{"formula": "Cr2SeTe", "sg": "#99", "case": "2D form, 1 layer", "xc": "DFT-PBEsol", "remark": "doubtful", "E_vac − EF [eV]": 3.74}
{"formula": "GeSiCSn (11-20) surface", "sg": "#156", "case": "5.6 Å film", "xc": "DFT (LDA)", "remark": "doubtful: it includes the strain energy of another functional's geometry", "surface energy σ [J/m2]": 1.16}
{"formula": "MoSTe", "sg": "#164", "case": "neutral antisite Te on the Mo sublattice, under +3% of biaxial strain in the (0001) plane (on the ordered crystal's own axes), 24-atom cell", "xc": "AM05", "remark": "doubtful", "total spin magnetic moment of the cell [μB]": 0.240, "largest on-site spin moment [μB]": 0.043}
{"formula": "BaSeS", "sg": "Cc", "case": "(010) surface, 4.9 Å film", "xc": "PBE0@PBE", "electron affinity [eV]": 2.82}
{"formula": "CdZnSiO4", "sg": "#24", "case": "N dopant on an O site (site 2 of 2), 1 in 16", "xc": "SevenNet-0+D3(BJ) (machine-learned potential)", "substitution energy E_sub [eV]": 4.64}
{"formula": "KMo2AgC2 (potassium molybdenum silver carbide)", "sg": "#187", "case": "In dopant on an Ag site, 1 in 4", "xc": "DFT-PBE", "remark": "doubtful", "density of states N(E) averaged over approximately EF ± 0.4 eV [states/eV per atom]": 0.634}
{"formula": "cobalt metal", "case": "thin film exposing the (001) face, about 9 Å thick", "xc": "DFT-PBE", "density of states N(E) averaged over approximately EF ± 0.2 eV [states/eV per atom]": 1.126, "DOS spin polarization near EF [%]": -74.66, "largest on-site spin moment [μB]": 1.874}
{"formula": "Cu2InAlO4 (copper indium aluminum oxide)", "sg": "#12", "case": "(0 1 0) face, 6.1 Å film", "xc": "DFT-PBEsol", "average nearest-neighbor distance [Å]": 1.857, "film thickness t from the outermost nuclear positions [Å]": 4.740, "shortest nearest-neighbor distance [Å]": 1.765}
{"formula": "intermetallic SrPtIn2", "sg": "#63", "xc": "MACE-MPA-0 (machine-learned potential)", "V/N [Å³/atom]": 25.1}
{"formula": "molybdenum mononitride", "sg": "#194", "case": "W dopant on a Mo site (site 1 of 2), 6.25% W", "xc": "DFT-PBEsol", "unit-cell edge length a [Å]": 2.832, "unit-cell edge length c [Å]": 11.31, "mean distance between the dopant and its 6 nearest neighbours [Å]": 2.117, "relative change in volume per atom [%]": 0.114}
{"formula": "Pt3Te2 (platinum telluride)", "sg": "#139", "case": "2D form, 1 layer", "xc": "PBE+D3(BJ)", "remark": "doubtful", "density of states N(E) averaged over approximately EF ± 0.2 eV [states/eV per atom]": 0.391}
{"formula": "ScGaAl6N8 (scandium gallium aluminum nitride)", "sg": "#1", "xc": "DFT (LDA)", "hole eff. mass (directional harmonic avg.) [m0]": 1.998, "GaAl3N4–ScAl3N4 mixing energy (Cm endmembers as reference) [meV/atom]": 6.716}
{"formula": "boron nitride", "sg": "#187", "case": "2D form, 1 layer", "xc": "rVV10", "ionisation energy [eV]": 5.85}
{"formula": "diamond cubic Si", "sg": "Fd-3m", "case": "(110) surface, 3.8 Å film, hydrogen-capped", "xc": "DFT (LDA)", "ionisation energy [eV]": 5.22}
{"formula": "intermetallic PbBi", "case": "thin film exposing the (001) face, about 13 Å thick, with Cd for the outermost Pb", "xc": "DFT-PBE", "E_vac − EF [eV]": 4.16}
{"formula": "CsRbO6Cl2", "sg": "#160", "case": "Se dopant on a Cl site (site 2 of 2), 1 in 6", "xc": "DFT-PBE", "unit-cell edge length a [Å]": 6.282, "unit-cell edge length c [Å]": 18.65, "mean distance between the dopant and its 3 nearest neighbours [Å]": 1.688, "relative change in volume per atom [%]": 1.259}
{"formula": "CoNi2S4 (cobalt nickel sulfide)", "sg": "#70", "case": "Fe dopant on a Co site, 1 in 4", "xc": "RPBE", "remark": "doubtful: it includes the strain energy of another functional's geometry", "substitution energy E_sub [eV]": 0.07}
{"formula": "Pt2Se3Te", "case": "neutral Te vacancy in a sheet, 24-atom cell", "xc": "DFT-PBEsol", "distance between the outermost atomic planes [Å]": 7.630, "average outward displacement of the defect's nearest neighbors [Å]": -0.008, "max. displacement of host atoms [Å]": 0.143}
{"formula": "Sc3Cu2AuSi3", "sg": "Amm2", "xc": "PET-OMAD-S (machine-learned potential)", "V/N [Å³/atom]": 15.7}
{"formula": "Ga3AlAs2Sb2", "sg": "#156", "xc": "DFT-PBE", "remark": "doubtful", "Voigt–Reuss–Hill shear modulus [GPa]": 31.94, "isotropic Young's modulus in the Voigt–Reuss–Hill (VRH) scheme [GPa]": 79.86, "C11 [GPa]": 99.44, "C12 [GPa]": 35.28, "C13 [GPa]": 23.03, "C33 [GPa]": 117.5}
{"formula": "disilicon dinitride oxide (1 1 0) surface", "sg": "#36", "case": "18.8 Å film", "xc": "DFT-PBEsol", "surface energy σ [J/m2]": 1.95}
{"formula": "Ga5AlN3P3", "sg": "#156", "case": "C dopant on a N site (next to 4 Ga), 1 in 12", "xc": "DFT-r2SCAN", "unit-cell edge length a [Å]": 3.486, "unit-cell edge length c [Å]": 17.47, "mean distance between the dopant and its 4 nearest neighbours [Å]": 2.022, "relative change in volume per atom [%]": -0.296}
{"formula": "ScAl3N4 (scandium aluminum nitride)", "sg": "#8", "case": "(0 1 0) face, 6.4 Å film", "xc": "optB88-vdW", "remark": "doubtful: it includes the strain energy of another functional's geometry", "surface energy σ [J/m2]": 2.13}
{"formula": "GaAl4P3Sb2 (11-20) surface", "sg": "#160", "case": "8.1 Å film", "xc": "DFT-HSE06", "ionisation energy [eV]": 5.50}